## gallium oxide (space group #60), +2.4% biaxial strain in the (001) plane
GGA-PBEsol results
ΔE vs. the undeformed cell: 12.67 meV per atom
mean in-plane stress σ$_∥$ (positive = tensile): 8.838 GPa

## ZrWC$_2$ (space group #25), -3% uniaxial strain along [001], other dimensions held
MACE-MPA-0 (machine-learned potential) results
ΔE vs. the undeformed cell: 17.11 meV per atom
uniaxial normal stress (compression negative): -16.40 GPa

## Co$_2$Pt$_2$PdNi (space group #12), -0.5% biaxial strain in the (001) plane
MACE-MPA-0 (machine-learned potential) results
ΔE vs. the undeformed cell: 0.726 meV per atom
mean in-plane stress σ$_∥$ (positive = tensile): -1.755 GPa

## CsRbFCl (space group #99), +0.5% uniaxial strain along [110]
GGA-PBE results
ΔE vs. the undeformed cell: 0.041 meV per atom
uniaxial normal stress (compression negative): 0.132 GPa

## Co$_2$PtNiSi$_4$ (space group #6), -2.4% uniaxial strain along [010]
SevenNet-l3i5 (machine-learned potential) results
ΔE vs. the undeformed cell: 1.203 meV per atom
uniaxial normal stress (compression negative): -1.264 GPa

## ordered Cd$_{0.5}$Hg$_{0.5}$Se$_{0.5}$Te$_{0.5}$ (space group #156), -2% biaxial strain in the (0001) plane
SevenNet-l3i5 (machine-learned potential) results
ΔE vs. the undeformed cell: 5.399 meV per atom
mean in-plane stress σ$_∥$ (positive = tensile): -1.306 GPa

## In5Al3N8 (space group C2/m), +0.5% biaxial strain in the (010) plane
SevenNet-l3i5 (machine-learned potential) results
ΔE vs. the undeformed cell: 0.648 meV per atom
mean in-plane stress σ$_∥$ (positive = tensile): 1.822 GPa

## ordered GaP$_{0.4}$As$_{0.4}$Sb$_{0.2}$ (space group #119), +3.6% biaxial strain in the (001) plane, other dimensions held
GFN1-xTB (tight binding) results
ΔE vs. the undeformed cell: 24.42 meV per atom
mean in-plane stress σ$_∥$ (positive = tensile): 4.106 GPa

## hcp lithium, +1% uniaxial strain along [11-20]
MEAM (force field) results
ΔE vs. the undeformed cell: 0.084 meV per atom
uniaxial normal stress (compression negative): 0.123 GPa

## ordered Si$_{0.5}$Ge$_{0.5}$ (space group #156), +2% uniaxial strain along [0001]
GGA-PBE results
ΔE vs. the undeformed cell: 4.011 meV per atom
uniaxial normal stress (compression negative): 2.995 GPa

## BaCaZr2O6 (space group Imm2), +4.5% shear strain between [001] and [010]
rigid-ion Morse (force field) results
ΔE vs. the undeformed cell: 6.589 meV per atom
shear stress: 3.344 GPa

## tetragonal BaTiO3 (space group P4mm), -1% biaxial strain in the (100) plane
WC results
ΔE vs. the undeformed cell: 2.247 meV per atom
mean in-plane stress σ$_∥$ (positive = tensile): -2.827 GPa